{"formula": "Ca2NiPd", "sg": "Fm-3m, no. 225", "xc": "DFT (LDA)", "density of states within about 0.2 eV of the Fermi level [states/eV per atom]": 0.403, "mean Fermi velocity [10⁵ m/s]": 4.213, "shear modulus (Hill average) [GPa]": 21.26, "Young's modulus (Hill average) [GPa]": 57.73, "elastic constant C11 [GPa]": 83.18, "elastic constant C12 [GPa]": 59.96}